DFT results

At the r2SCAN level, an O atom (bonded to 2 In and 2 Zn; 3.18 Å from the defect) at an O vacancy with one H 3.4 Å away (charge -1; as H on metal; the missing O was bonded to 3 In and 1 Zn; the metals nearest to the vacant site are In at 1.7 Å, Zn at 2.0 Å, Zn at 2.2 Å, Zn at 2.7 Å and Zn at 3.0 Å) in In-Zn-O in the amorphous phase (In:Zn at. ratio 1:3) (remark: not checked against measurements; a learned potential made the glass; it may ionize in a larger cell; metals trap two of the electrons, and in HSE06 such forms are almost never as stable as charge +1; without the cell's charged background, about 0.2 eV higher per unit of positive charge; with the core hole its sign may differ) shows an initial-state O 1s binding-energy shift (relative to its element's mean in the defect-free film) of 0.49 eV and an initial-state O 1s binding-energy shift (relative to the same atom without the defect) of 0.27 eV.

According to r2SCAN, an O atom (bonded to 1 In, 2 Ga and 1 Zn; to 1 In, 1 Ga and 1 Zn without the defect; 2.75 Å from the defect) at interstitial H (charge -1; as H on metal; nearest metals In at 1.8 Å, In at 2.2 Å, Ga at 3.0 Å, Zn at 3.6 Å and In at 3.7 Å) in amorphous multicomponent oxide with In, Ga and Zn cations in a mole ratio of 3:2:1 (remark: not checked against measurements; a learned potential made the glass; usually not the lowest form at this charge; includes a lasting rearrangement of the glass; without the cell's charged background, about 0.2 eV higher per unit of positive charge; with the core hole its sign may differ) has an initial-state O 1s binding-energy shift (relative to its element's mean in the defect-free film) of 0.13 eV and an initial-state O 1s binding-energy shift (relative to the same atom without the defect) of 0.23 eV.

According to r2SCAN, an O atom (bonded to 2 In and 2 Ga; 3.19 Å from the defect) at an O vacancy (charge +2; the missing O was bonded to 2 In and 1 Ga; nearest metals Ga at 2.2 Å, In at 2.5 Å, Ga at 2.5 Å, In at 2.9 Å and In at 3.5 Å) in In-Ga-O in the amorphous phase (In:Ga at. ratio 1:2) (remark: not checked against measurements; a learned potential made the glass; without the cell's charged background, about 0.2 eV higher per unit of positive charge; with the core hole its sign may differ) has an initial-state O 1s binding-energy shift (relative to its element's mean in the defect-free film) of 0.46 eV and an initial-state O 1s binding-energy shift (relative to the same atom without the defect) of 0.09 eV.

At the r2SCAN level, an O atom (bonded to 2 Ga and 1 Zn; 2.71 Å from the defect) at interstitial H (charge -1; as a hydroxyl; nearest metals Ga at 2.4 Å, Ga at 2.6 Å, Ga at 2.8 Å, Ga at 2.9 Å and Ga at 3.1 Å) in Ga-Zn-O in the amorphous phase (Ga:Zn at. ratio 2:1) (remark: not checked against measurements; a learned potential made the glass; metals trap two of the electrons; without the cell's charged background, about 0.2 eV higher per unit of positive charge; with the core hole its sign may differ) shows an initial-state O 1s binding-energy shift (relative to its element's mean in the defect-free film) of -0.54 eV and an initial-state O 1s binding-energy shift (relative to the same atom without the defect) of -0.48 eV.

According to r2SCAN, an O atom (bonded to 1 Ga and 3 Zn; 3.89 Å from the defect) at interstitial H (charge -1; as a hydroxyl; nearest metals Zn at 2.4 Å, In at 2.6 Å, Ga at 2.6 Å, Ga at 2.6 Å and Zn at 2.7 Å) in amorphous multicomponent oxide with In, Ga and Zn cations in a mole ratio of 1:3:6 (remark: not checked against measurements; a learned potential made the glass; metals trap two of the electrons, and in HSE06 such forms are almost never as stable as charge +1; without the cell's charged background, about 0.2 eV higher per unit of positive charge; with the core hole its sign may differ) has an initial-state O 1s binding-energy shift (relative to its element's mean in the defect-free film) of 0.04 eV and an initial-state O 1s binding-energy shift (relative to the same atom without the defect) of -0.06 eV.

According to r2SCAN, an O atom (bonded to 2 Ga and 1 Zn; 3.95 Å from the defect) at an O vacancy (charge +2; the missing O was bonded to 3 Ga; nearest metals Ga at 1.9 Å, Ga at 2.2 Å, Ga at 2.3 Å, Ga at 3.0 Å and Ga at 3.5 Å) in Ga-Zn-O in the amorphous phase (Ga:Zn at. ratio 5:1) (remark: not checked against measurements; a learned potential made the glass; without the cell's charged background, about 0.2 eV higher per unit of positive charge; with the core hole its sign may differ) has an initial-state O 1s binding-energy shift (relative to its element's mean in the defect-free film) of 0.60 eV and an initial-state O 1s binding-energy shift (relative to the same atom without the defect) of 0.50 eV.

At the r2SCAN level, an O atom (bonded to 1 In, 1 Ga and 1 Zn; 2.90 Å from the defect) at an O vacancy holding one H (charge +1; as H on metal; the missing O was bonded to 4 In; nearest metals In at 2.1 Å, In at 2.2 Å, In at 2.6 Å, In at 2.6 Å and In at 3.7 Å) in amorphous multicomponent oxide with In, Ga and Zn cations in a mole ratio of 3:1:1 (remark: not checked against measurements; a learned potential made the glass; without the cell's charged background, about 0.2 eV higher per unit of positive charge; with the core hole its sign may differ) shows an initial-state O 1s binding-energy shift (relative to its element's mean in the defect-free film) of 0.02 eV and an initial-state O 1s binding-energy shift (relative to the same atom without the defect) of 0.28 eV.

At the r2SCAN level, an O atom (bonded to 1 In and 2 Zn; 3.77 Å from the defect) at interstitial H (charge +1; as a hydroxyl; nearest metals Zn at 2.4 Å, Zn at 2.5 Å, Zn at 2.5 Å, Zn at 2.6 Å and In at 2.7 Å) in In-Zn-O in the amorphous phase (In:Zn at. ratio 1:5) (remark: not checked against measurements; a learned potential made the glass; without the cell's charged background, about 0.2 eV higher per unit of positive charge; with the core hole its sign may differ) shows an initial-state O 1s binding-energy shift (relative to its element's mean in the defect-free film) of -0.22 eV and an initial-state O 1s binding-energy shift (relative to the same atom without the defect) of 0.03 eV.

At the r2SCAN level, an O atom (bonded to 1 In and 3 Zn; 4.00 Å from the defect) at interstitial H (charge +1; as a hydroxyl; nearest metals Zn at 2.3 Å, Zn at 2.4 Å, Zn at 2.5 Å, In at 2.6 Å and Zn at 2.7 Å) in In-Zn-O in the amorphous phase (In:Zn at. ratio 1:2) (remark: not checked against measurements; a learned potential made the glass; includes a lasting rearrangement of the glass; without the cell's charged background, about 0.2 eV higher per unit of positive charge; with the core hole its sign may differ) shows an initial-state O 1s binding-energy shift (relative to its element's mean in the defect-free film) of 0.52 eV and an initial-state O 1s binding-energy shift (relative to the same atom without the defect) of -0.13 eV.

According to r2SCAN, an O atom (bonded to 1 Ga and 2 Zn; 2.88 Å from the defect) at an O vacancy holding two H (charge +2; as one H on metal and a hydroxyl; the missing O was bonded to 1 Ga and 3 Zn; nearest metals Ga at 1.7 Å, Zn at 2.1 Å, Zn at 2.1 Å, Zn at 2.3 Å and Zn at 3.4 Å) in Ga-Zn-O in the amorphous phase (Ga:Zn at. ratio 1:5) (remark: not checked against measurements; a learned potential made the glass; without the cell's charged background, about 0.2 eV higher per unit of positive charge; with the core hole its sign may differ) has an initial-state O 1s binding-energy shift (relative to its element's mean in the defect-free film) of -0.41 eV and an initial-state O 1s binding-energy shift (relative to the same atom without the defect) of 0.08 eV.

At the r2SCAN level, an O atom (bonded to 3 In and 1 Ga; to 3 In without the defect; 3.04 Å from the defect) at an O vacancy with one H 4.3 Å away (charge +1; as H on metal; the missing O was bonded to 3 Ga and 1 Zn; the metals nearest to the vacant site are Ga at 2.1 Å, Zn at 2.2 Å, Ga at 2.4 Å, Ga at 2.5 Å and Ga at 3.1 Å) in amorphous InGaZnO4 of low density (5.53 g/cm³) (remark: not checked against measurements; a learned potential made the glass; the structure isn't a minimum in HSE06; without the cell's charged background, about 0.2 eV higher per unit of positive charge; with the core hole its sign may differ) shows an initial-state O 1s binding-energy shift (relative to its element's mean in the defect-free film) of 0.43 eV and an initial-state O 1s binding-energy shift (relative to the same atom without the defect) of 0.53 eV.

At the r2SCAN level, an O atom (bonded to 1 In and 3 Zn; to 1 In and 2 Zn without the defect; 2.76 Å from the defect) at interstitial H (charge -1; as H on metal; nearest metals Zn at 1.6 Å, In at 1.9 Å, In at 3.1 Å, In at 3.3 Å and Zn at 3.5 Å) in amorphous multicomponent oxide with In, Ga and Zn cations in a mole ratio of 2:1:3 (remark: not checked against measurements; a learned potential made the glass; usually not the lowest form at this charge; without the cell's charged background, about 0.2 eV higher per unit of positive charge; with the core hole its sign may differ) shows an initial-state O 1s binding-energy shift (relative to its element's mean in the defect-free film) of 0.11 eV and an initial-state O 1s binding-energy shift (relative to the same atom without the defect) of 0.20 eV.

At the r2SCAN level, an O atom (bonded to 3 Ga; 3.91 Å from the defect) at an O vacancy holding one H (charge +1; as H on metal; the missing O was bonded to 2 In and 2 Ga; nearest metals Ga at 2.1 Å, In at 2.2 Å, Ga at 2.4 Å, In at 2.9 Å and In at 3.4 Å) in In-Ga-O in the amorphous phase (In:Ga at. ratio 1:1) (remark: not checked against measurements; a learned potential made the glass; the structure isn't a minimum in HSE06; without the cell's charged background, about 0.2 eV higher per unit of positive charge; with the core hole its sign may differ) shows an initial-state O 1s binding-energy shift (relative to its element's mean in the defect-free film) of 0.32 eV and an initial-state O 1s binding-energy shift (relative to the same atom without the defect) of 0.28 eV.

According to r2SCAN, an O atom (bonded to 3 Ga; 3.73 Å from the defect) at an O vacancy (charge +2; the missing O was bonded to 3 Ga; nearest metals Ga at 2.0 Å, Ga at 2.0 Å, Ga at 2.3 Å, Ga at 2.8 Å and Ga at 3.0 Å) in In-Ga-O in the amorphous phase (In:Ga at. ratio 1:5) (remark: not checked against measurements; a learned potential made the glass; without the cell's charged background, about 0.2 eV higher per unit of positive charge; with the core hole its sign may differ) has an initial-state O 1s binding-energy shift (relative to its element's mean in the defect-free film) of -0.04 eV and an initial-state O 1s binding-energy shift (relative to the same atom without the defect) of 0.42 eV.

According to r2SCAN, an O atom (bonded to 2 In and 2 Zn; 3.82 Å from the defect) at an O vacancy with one H 2.0 Å away (charge -1; as H on metal; the missing O was bonded to 3 In and 1 Zn; the metals nearest to the vacant site are Zn at 1.5 Å, In at 2.0 Å, In at 2.3 Å, In at 2.8 Å and In at 3.0 Å) in In-Zn-O in the amorphous phase (In:Zn at. ratio 1:1) (remark: not checked against measurements; a learned potential made the glass; it may ionize in a larger cell; metals trap two of the electrons, and in HSE06 such forms are almost never as stable as charge +1; without the cell's charged background, about 0.2 eV higher per unit of positive charge; with the core hole its sign may differ) has an initial-state O 1s binding-energy shift (relative to its element's mean in the defect-free film) of 0.22 eV and an initial-state O 1s binding-energy shift (relative to the same atom without the defect) of -0.07 eV.

At the r2SCAN level, an O atom (bonded to 2 Ga and 1 Zn; 1.90 Å from the defect) at interstitial H (charge +1; as a hydroxyl; nearest metals Zn at 2.5 Å, Ga at 2.6 Å, In at 2.6 Å, In at 2.7 Å and In at 2.7 Å) in amorphous In-Ga-Zn oxide (In:Ga:Zn = 2:3:1) (remark: not checked against measurements; a learned potential made the glass; without the cell's charged background, about 0.2 eV higher per unit of positive charge; with the core hole its sign may differ) shows an initial-state O 1s binding-energy shift (relative to its element's mean in the defect-free film) of -0.42 eV and an initial-state O 1s binding-energy shift (relative to the same atom without the defect) of 0.10 eV.

According to r2SCAN, an O atom (bonded to 1 In and 2 Ga; 2.73 Å from the defect) at an O vacancy holding two H (charge +2; as one H on metal and a hydroxyl; the missing O was bonded to 1 In and 2 Ga; nearest metals Ga at 1.8 Å, Ga at 2.0 Å, In at 2.6 Å, In at 3.3 Å and In at 3.3 Å) in In-Ga-O in the amorphous phase (In:Ga at. ratio 2:1) (remark: not checked against measurements; a learned potential made the glass; includes a lasting rearrangement of the glass; without the cell's charged background, about 0.2 eV higher per unit of positive charge; with the core hole its sign may differ) has an initial-state O 1s binding-energy shift (relative to its element's mean in the defect-free film) of -0.23 eV and an initial-state O 1s binding-energy shift (relative to the same atom without the defect) of 0.04 eV.

According to r2SCAN, an O atom (bonded to 2 In, 1 Ga and 1 Zn; 3.03 Å from the defect) at an O vacancy (charge 0; the missing O was bonded to 2 In and 1 Ga; nearest metals In at 1.7 Å, Ga at 1.8 Å, In at 2.6 Å, Zn at 3.7 Å and Ga at 3.8 Å) in amorphous multicomponent oxide with In, Ga and Zn cations in a mole ratio of 10:1:1 (remark: not checked against measurements; a learned potential made the glass; with the core hole its sign may differ) has an initial-state O 1s binding-energy shift (relative to its element's mean in the defect-free film) of 0.42 eV and an initial-state O 1s binding-energy shift (relative to the same atom without the defect) of -0.17 eV.

According to r2SCAN, an O atom (bonded to 3 Ga; 2.96 Å from the defect) at an O vacancy holding two H (charge +2; as one H on metal and a hydroxyl; the missing O was bonded to 3 Ga; nearest metals Ga at 1.8 Å, Ga at 1.8 Å, Ga at 2.3 Å, Ga at 2.9 Å and Ga at 3.3 Å) in amorphous Ga2O3 (remark: not checked against measurements; a learned potential made the glass; without the cell's charged background, about 0.2 eV higher per unit of positive charge; with the core hole its sign may differ) has an initial-state O 1s binding-energy shift (relative to its element's mean in the defect-free film) of 0.26 eV and an initial-state O 1s binding-energy shift (relative to the same atom without the defect) of 0.17 eV.

At the r2SCAN level, an O atom (bonded to 2 In and 2 Zn; 3.91 Å from the defect) at interstitial H (charge -1; as H on metal; nearest metals In at 1.8 Å, Zn at 2.2 Å, Zn at 2.5 Å, In at 2.7 Å and In at 3.0 Å) in amorphous In-Zn oxide (In:Zn = 2:1) (remark: not checked against measurements; a learned potential made the glass; usually not the lowest form at this charge; includes a lasting rearrangement of the glass; without the cell's charged background, about 0.2 eV higher per unit of positive charge; with the core hole its sign may differ) shows an initial-state O 1s binding-energy shift (relative to its element's mean in the defect-free film) of -0.14 eV and an initial-state O 1s binding-energy shift (relative to the same atom without the defect) of -0.36 eV.

At the r2SCAN level, an O atom (bonded to 2 In and 2 Zn; 3.39 Å from the defect) at interstitial H (charge +1; as a hydroxyl; nearest metals In at 2.4 Å, In at 2.6 Å, Zn at 2.8 Å, In at 2.8 Å and In at 2.8 Å) in In-Zn-O in the amorphous phase (In:Zn at. ratio 5:1) (remark: not checked against measurements; a learned potential made the glass; without the cell's charged background, about 0.2 eV higher per unit of positive charge; with the core hole its sign may differ) shows an initial-state O 1s binding-energy shift (relative to its element's mean in the defect-free film) of 0.62 eV and an initial-state O 1s binding-energy shift (relative to the same atom without the defect) of 0.11 eV.

According to r2SCAN, an O atom (bonded to 3 In and 1 Ga; 2.91 Å from the defect) at an O vacancy holding one H (charge +1; as H on metal; the missing O was bonded to 3 In and 1 Ga; nearest metals Ga at 1.8 Å, In at 2.2 Å, In at 2.3 Å, In at 2.8 Å and Ga at 3.4 Å) in In-Ga-O in the amorphous phase (In:Ga at. ratio 3:1) (remark: not checked against measurements; a learned potential made the glass; without the cell's charged background, about 0.2 eV higher per unit of positive charge; with the core hole its sign may differ) has an initial-state O 1s binding-energy shift (relative to its element's mean in the defect-free film) of 0.21 eV and an initial-state O 1s binding-energy shift (relative to the same atom without the defect) of 0.16 eV.

At the r2SCAN level, an O atom (bonded to 2 In and 1 Zn; 2.78 Å from the defect) at an O vacancy holding two H (charge 0; as one H on metal and a hydroxyl; the missing O was bonded to 2 In and 1 Ga; nearest metals Ga at 1.9 Å, In at 2.3 Å, In at 2.5 Å, Zn at 3.2 Å and Zn at 3.8 Å) in amorphous In-Ga-Zn oxide (In:Ga:Zn = 5:1:6) (remark: not checked against measurements; a learned potential made the glass; it may ionize in a larger cell; with the core hole its sign may differ) shows an initial-state O 1s binding-energy shift (relative to its element's mean in the defect-free film) of 0.66 eV and an initial-state O 1s binding-energy shift (relative to the same atom without the defect) of 0.24 eV.

According to r2SCAN, an O atom (bonded to 2 Ga and 1 Zn; 3.23 Å from the defect) at interstitial H (charge -1; as a hydroxyl; nearest metals Zn at 2.5 Å, Ga at 2.5 Å, Ga at 2.6 Å, Zn at 2.9 Å and Ga at 3.1 Å) in amorphous multicomponent oxide with In, Ga and Zn cations in a mole ratio of 1:2:1 (remark: not checked against measurements; a learned potential made the glass; it may ionize in a larger cell; metals trap two of the electrons, and in HSE06 such forms are almost never as stable as charge +1; includes a lasting rearrangement of the glass; without the cell's charged background, about 0.2 eV higher per unit of positive charge; with the core hole its sign may differ) has an initial-state O 1s binding-energy shift (relative to its element's mean in the defect-free film) of -0.24 eV and an initial-state O 1s binding-energy shift (relative to the same atom without the defect) of -0.38 eV.